{"compound": "hydroxylated (-111) surface of monoclinic HfO2 with 2.3 terminal and 2.3 bridging OH groups per nm²", "system": "surface Hf atom (bonded to 6 O, and to I of the adsorbate; 1.8 Å below the adsorbate-free surface's top heavy atom; one of 2 alike) beside intact adsorbed SiI4, coverage 0.76 per nm²", "method": "HSE06 ΔSCF on r2SCAN+rVV10 geometries", "remark": "its lab check passed, but had no case like this; partly dissociated, with a bond stretched by over 18%; its calibration, in a metal, may not carry over; at best metastable, as a reacted form is lower; less sure for a transition metal in a compound", "Hf 4f7/2 BE (vs. E_vac of the adsorbate-free surface, one-point calibration to experiment) [eV]": 21.38}